First-principles data

Calculations on an O atom (bonded to H and C, and to Ta of the surface) of intact adsorbed EtOH on non-crystalline Ta2O5 carrying 4.7 OH per nm² of surface (coverage 0.79 per nm²) with PBEsol ΔSCF on r2SCAN+rVV10 geometries (remark: not checked against measurements; one small patch, and a learned potential made the glass; the surface is metastable, as it has a lower form) yield a core-level O 1s binding-energy shift (relative to O bonded to H and C in gaseous EtOH) of -0.44 eV.
Calculations on an O atom (of a hydroxyl; neighbours In at 2.05 Å (which has 4 O), In at 2.18 Å (6 O); H at 0.978 Å; 0.98 Å from the defect) at interstitial H (charge -1; as a hydroxyl; nearest metals In at 2.7 Å, In at 2.7 Å, In at 2.9 Å, In at 3.3 Å and In at 3.3 Å) in amorphous In-Zn oxide (In:Zn = 5:1) with r2SCAN ΔSCF (remark: a learned potential made the glass; metals trap two of the electrons, and in HSE06 such forms are almost never as stable as charge +1; includes a lasting rearrangement of the glass; without the cell's charged background, about 0.2 eV higher per unit of positive charge) yield a core-level O 1s binding-energy shift (relative to its element's mean in the defect-free film) of 1.57 eV.
Calculations on Be on Si's site next to interstitial O in 4H-SiC (P63mc) (4H polytype, charge 0, on the Si site with 4 C at 1.89 to 1.90 Å, atom: O with 1 Be at 1.50 Å and 2 C at 1.58 Å, part of the defect) with HSE06 ΔSCF on r2SCAN geometries (remark: such values missed their lab check) yield a core-level O 1s binding-energy shift (relative to O on C's site at charge +2) of -1.62 eV.
With r2SCAN ΔSCF, we obtain for an O atom (of a hydroxyl; neighbours Ga at 1.94 Å (which has 6 O), In at 2.09 Å (4 O); H at 1.002 Å; 1.0 Å from the defect) at interstitial H (charge -1; as a hydroxyl; nearest metals Ga at 2.3 Å, In at 2.6 Å, In at 2.7 Å, Ga at 2.7 Å and Ga at 2.7 Å) in amorphous oxide of In and Ga in the atomic ratio 1:1 (remark: a learned potential made the glass; metals trap two of the electrons, and in HSE06 such forms are almost never as stable as charge +1; includes a lasting rearrangement of the glass; without the cell's charged background, about 0.2 eV higher per unit of positive charge) a core-level O 1s binding-energy shift (relative to its element's mean in the defect-free film) of 0.34 eV.
With HSE06 ΔSCF on r2SCAN geometries, we obtain for an O atom (neighbours Zn at 1.86 Å (which has 3 O), Ga at 1.86 Å (4 O), Zn at 1.95 Å (4 O); 2.97 Å from the defect) at an O vacancy holding one H (charge +1; as H on metal; the missing O was bonded to 4 Zn; nearest metals Zn at 1.8 Å, Zn at 2.1 Å, Zn at 2.7 Å, Zn at 2.8 Å and Ga at 3.5 Å) in amorphous In-Ga-Zn-O (In:Ga:Zn = 1:3:6) (remark: not checked against measurements; a learned potential made the glass; without the cell's charged background, about 0.2 eV higher per unit of positive charge) a core-level O 1s binding-energy shift (relative to its element's mean in the defect-free film) of 0.26 eV.
Calculations on an O atom (neighbours Ga at 1.85 Å (which has 4 O), Ga at 1.91 Å (5 O), Ga at 2.10 Å (5 O); 2.45 Å from the defect) at interstitial H (charge -1; as H on metal; nearest metals Ga at 1.5 Å, Ga at 2.6 Å, Ga at 2.7 Å, In at 2.8 Å and Ga at 3.1 Å) in amorphous oxide of In and Ga in the atomic ratio 1:5 with HSE06 ΔSCF on r2SCAN geometries (remark: not checked against measurements; a learned potential made the glass; usually not the lowest form at this charge; includes a lasting rearrangement of the glass; without the cell's charged background, about 0.2 eV higher per unit of positive charge) yield a core-level O 1s binding-energy shift (relative to its element's mean in the defect-free film) of -0.68 eV.
Calculations on an O atom (neighbours Ga at 1.93 Å (which has 4 O), In at 2.08 Å (5 O), In at 2.23 Å (6 O); 1.95 Å from the defect) at an O vacancy (charge +2; the missing O was bonded to 3 In and 1 Zn; nearest metals In at 2.1 Å, In at 2.4 Å, In at 2.7 Å, Zn at 2.8 Å and Zn at 3.4 Å) in amorphous In-Ga-Zn-O (In:Ga:Zn = 2:1:3) with LAK ΔSCF on r2SCAN geometries (remark: not checked against measurements; a learned potential made the glass; includes a lasting rearrangement of the glass; without the cell's charged background, about 0.2 eV higher per unit of positive charge) yield a core-level O 1s binding-energy shift (relative to its element's mean in the defect-free film) of 0.32 eV.
Calculations on an O atom (neighbours Ga at 1.91 Å (which has 4 O), Ga at 1.92 Å (4 O), In at 2.26 Å (5 O); 1.64 Å from the defect) at an O vacancy (charge +2; the missing O was bonded to 3 Ga; nearest metals Ga at 1.9 Å, Ga at 2.1 Å, Ga at 2.4 Å, Ga at 3.1 Å and In at 3.3 Å) in amorphous oxide of In and Ga in the atomic ratio 1:2 with r2SCAN ΔSCF (remark: not checked against measurements; a learned potential made the glass; without the cell's charged background, about 0.2 eV higher per unit of positive charge) yield a core-level O 1s binding-energy shift (relative to its element's mean in the defect-free film) of 0.82 eV.
With r2SCAN ΔSCF on HSE06 geometries, we obtain for an added O atom (bonded to 2 Si at 1.61 to 1.62 Å with an angle of 157°; 4.1 Å into the amorphous SiO2 from the interface) at interstitial O (charge -1; spin moment 1 μB; 4.1 Å into the amorphous SiO2 from the interface) in a stack of SiO2 on (001)-oriented Si with 1.5% compressive biaxial strain applied (remark: atoms' shifts narrowly missed their lab check; one small model of the interface; the mean of any spin-split line; includes a wider rearrangement of the stack; atoms move off their sites; a lower structure may be missing; not converged with the cell's size) a core-level O 1s binding-energy shift (relative to the mean line inside the amorphous SiO2 without the defect) of -0.55 eV.
With r2SCAN ΔSCF on r2SCAN+rVV10 geometries, we obtain for an O atom (in ClMoO2; bonded to Mo; one of 2 alike) of the adsorbed product of the step Ge-H* + MoO2Cl2 → Ge-MoO2Cl* + HCl on Ge(111), with one H on each top Ge atom (coverage 0.80 per nm²) (remark: not checked against measurements; the product may have lower forms; less sure, as electrons probably drifted into a level that the hole pulls down) a core-level O 1s binding-energy shift (relative to O bonded to Mo in gaseous MoO2Cl2) of -3.18 eV and a final-state (screening) part of the O 1s shift (relative to O bonded to Mo in gaseous MoO2Cl2) of -2.34 eV.
With RPBE ΔSCF on r2SCAN+rVV10 geometries, we obtain for an O atom (in C4H10AlO; bonded to C and Al, and to Cu of the surface) of the adsorbed product of the step AlMe2(OiPr) → AlMe(OiPr)* + Me* on clean Cu(111) (coverage 1.14 per nm²) (remark: not checked against measurements; the product may have lower forms) a core-level O 1s binding-energy shift (relative to O bonded to C and Al in gaseous AlMe2(OiPr), after adding the adsorbate-free surface's work function) of -1.04 eV.
Calculations on Ag on Zr's site in monoclinic ZrO2 (P21/c) (charge +1, atom: O with 3 Zr at 2.07 to 2.14 Å, 2.8 Å from the defect) with r2SCAN ΔSCF (remark: such values missed their lab check; metastable, as the same atoms form a lower defect; the ground state's spin is unsure) yield a core-level O 1s binding-energy shift (relative to the same site in the perfect crystal) of -0.47 eV, a core-level O 1s binding-energy shift (relative to the mean over O's sites in the perfect crystal) of -0.25 eV, an initial-state part of the O 1s shift (relative to the same site in the perfect crystal) of -0.41 eV and a final-state (screening) part of the O 1s shift (relative to the same site in the perfect crystal) of -0.06 eV.
With HSE06 ΔSCF on r2SCAN geometries, we obtain for an O atom (of a hydroxyl; neighbours Ga at 1.91 Å (which has 4 O), Ga at 2.05 Å (6 O), Ga at 2.30 Å (6 O); H at 0.976 Å; 0.98 Å from the defect) at interstitial H (charge +1; as a hydroxyl; nearest metals Ga at 2.3 Å, Ga at 2.4 Å, Ga at 2.7 Å, Ga at 2.7 Å and Ga at 3.0 Å) in amorphous Ga2O3 (a-Ga2O3) (remark: a learned potential made the glass; without the cell's charged background, about 0.2 eV higher per unit of positive charge) a core-level O 1s binding-energy shift (relative to its element's mean in the defect-free film) of 1.74 eV.
Calculations on an O atom (neighbours Zn at 2.10 Å (which has 4 O), In at 2.19 Å (5 O), Zn at 2.21 Å (5 O), In at 2.30 Å (6 O); 2.35 Å from the defect) at an O vacancy (charge +2; the missing O was bonded to 2 In and 2 Zn; nearest metals Zn at 2.1 Å, In at 2.3 Å, Zn at 2.5 Å, In at 3.0 Å and In at 3.6 Å) in amorphous oxide of In and Zn in the atomic ratio 1:1 with r2SCAN ΔSCF (remark: not checked against measurements; a learned potential made the glass; includes a lasting rearrangement of the glass; without the cell's charged background, about 0.2 eV higher per unit of positive charge) yield a core-level O 1s binding-energy shift (relative to its element's mean in the defect-free film) of 0.19 eV.
Calculations on an O atom (in ClMoO2; bonded to Mo, and to Si of the surface; one of 2 alike) of reacted MoO2Cl2 (split into ClMoO2 (on Si) and Cl (on Si)) on bare Si(111), with adatoms and rest atoms (2×2) (coverage 0.65 per nm²) with r2SCAN ΔSCF on r2SCAN+rVV10 geometries (remark: not checked against measurements; the real surface's full reconstruction is left out; other products may be lower; less sure, as electrons probably drifted into a level that the hole pulls down) yield a core-level O 1s binding-energy shift (relative to O bonded to Mo in gaseous MoO2Cl2) of -2.77 eV and a final-state (screening) part of the O 1s shift (relative to O bonded to Mo in gaseous MoO2Cl2) of -1.91 eV.
Calculations on a complex of substitutional Mg on the Sc site and an O vacancy in C-type scandium sesquioxide (charge +1, on the Sc site with 6 O at 2.08 to 2.16 Å, atom: O with 3 Sc at 2.06 to 2.14 Å and 1 Mg at 2.11 Å, 2.1 Å from the defect) with PBEsol ΔSCF on r2SCAN geometries (remark: such values missed their lab check) yield a core-level O 1s binding-energy shift (relative to the perfect crystal) of 0.16 eV.
Calculations on an O atom (bonded to 1 Al at 1.88 Å, 1 Zn at 1.94 Å and 1 In at 2.11 Å; bonded to the added Al; 1.3 Å into the amorphous In3GaZn2O8 from the interface) at Al on In's site with added H (charge +1; 0.6 Å into the amorphous In3GaZn2O8 from the interface) in a stack of amorphous HfO2 on amorphous In3GaZn2O8 with r2SCAN ΔSCF on HSE06 geometries (remark: atoms' shifts narrowly missed their lab check; one small model of the interface) yield a core-level O 1s binding-energy shift (relative to the mean line inside the amorphous In3GaZn2O8 without the defect) of -0.04 eV.
Calculations on an O atom (neighbours Zn at 2.02 Å (which has 5 O), Zn at 2.06 Å (4 O), In at 2.38 Å (6 O), In at 2.41 Å (6 O), In at 2.42 Å (6 O)) in amorphous oxide of In and Zn in the atomic ratio 1:2 (defect-free, quenched sample 4) with r2SCAN ΔSCF (remark: not checked against measurements; a learned potential made the glass) yield a core-level O 1s binding-energy shift (relative to its element's mean in the defect-free film) of 0.00 eV.
With r2SCAN ΔSCF, we obtain for an O atom (neighbours Ga at 1.83 Å (which has 4 O), Zn at 1.93 Å (4 O), Zn at 1.98 Å (5 O); 3.64 Å from the defect) at an O vacancy with one H 4.0 Å away (charge -1; as H on metal; the missing O was bonded to 1 In, 1 Ga and 1 Zn; the metals nearest to the vacant site are Ga at 1.4 Å, In at 1.7 Å, Zn at 2.2 Å, Zn at 3.3 Å and In at 3.5 Å) in amorphous InGaZnO4 (a-InGaZnO4) (remark: not checked against measurements; a learned potential made the glass; metals trap two of the electrons, and in HSE06 such forms are almost never as stable as charge +1; without the cell's charged background, about 0.2 eV higher per unit of positive charge) a core-level O 1s binding-energy shift (relative to its element's mean in the defect-free film) of -0.21 eV.
Calculations on an O atom (neighbours Zn at 1.88 Å (which has 3 O), Zn at 1.96 Å (4 O), Zn at 2.00 Å (4 O), Zn at 2.08 Å (4 O)) in amorphous oxide of Ga and Zn in the atomic ratio 1:5 (defect-free, quenched sample 4) with r2SCAN ΔSCF (remark: not checked against measurements; a learned potential made the glass) yield a core-level O 1s binding-energy shift (relative to its element's mean in the defect-free film) of 0.31 eV.
Calculations on an O atom (bonded to 2 Si at 1.61 to 1.67 Å with an angle of 131°; 3.4 Å from the defect's centre; 2.7 Å into the amorphous SiO2 from the interface) at an O vacancy with added 2 F (charge 0; 0.1 Å into the amorphous SiO2 from the interface) in a stack of monoclinic HfO2(001) on amorphous SiO2 with PBEsol ΔSCF on HSE06 geometries (remark: atoms' shifts narrowly missed their lab check; one small model of the interface; atoms move off their sites; includes this model's interface dipole) yield a core-level O 1s binding-energy shift (relative to the mean line inside the monoclinic HfO2 without the defect) of 1.95 eV, an initial-state part of the O 1s shift (relative to the mean line inside the monoclinic HfO2 without the defect) of 0.45 eV and a final-state (screening) part of the O 1s shift (relative to the mean line inside the monoclinic HfO2 without the defect) of 1.50 eV.
Calculations on an O atom (in C6H15O3Ti; bonded to C and Ti) of the adsorbed product of the step O-Ti(OiPr)3* + H2O → O-Ti(OH)(OiPr)2* + iPrOH (earlier: Ti(OiPr)4 binds at O-H and loses OiPr as iPrOH) on OH-terminated anatase TiO2(001) (4.7 terminal OH nm⁻²) (coverage 0.78 per nm²) with r2SCAN ΔSCF on r2SCAN+rVV10 geometries (remark: not checked against measurements; the real surface's full reconstruction is left out; the product may have lower forms) yield a core-level O 1s binding-energy shift (relative to O bonded to C and Ti in gaseous Ti(OiPr)4) of 0.29 eV and an initial-state part of the O 1s shift (relative to O bonded to C and Ti in gaseous Ti(OiPr)4) of 1.42 eV.
Calculations on an O atom (of a hydroxyl; neighbours Zn at 2.12 Å (which has 4 O), In at 2.21 Å (6 O), In at 2.27 Å (4 O); H at 0.969 Å; 0.97 Å from the defect) at an O vacancy holding two H (charge +2; as one H on metal and a hydroxyl; the missing O was bonded to 1 In and 3 Zn; nearest metals In at 1.9 Å, Zn at 2.2 Å, Zn at 2.2 Å, Zn at 2.3 Å and In at 3.3 Å) in amorphous oxide of In and Zn in the atomic ratio 1:3 with HSE06 ΔSCF on r2SCAN geometries (remark: a learned potential made the glass; without the cell's charged background, about 0.2 eV higher per unit of positive charge) yield a core-level O 1s binding-energy shift (relative to its element's mean in the defect-free film) of 2.04 eV.
Calculations on an O atom (of a hydroxyl; neighbours Ga at 1.88 Å (which has 5 O), Zn at 2.12 Å (4 O); H at 0.970 Å; 0.97 Å from the defect) at interstitial H (charge +1; as a hydroxyl; nearest metals Ga at 2.4 Å, Zn at 2.7 Å, Ga at 2.8 Å, Zn at 2.8 Å and Ga at 3.4 Å) in amorphous oxide of Ga and Zn in the atomic ratio 1:1 with r2SCAN ΔSCF (remark: a learned potential made the glass; without the cell's charged background, about 0.2 eV higher per unit of positive charge) yield a core-level O 1s binding-energy shift (relative to its element's mean in the defect-free film) of 1.69 eV.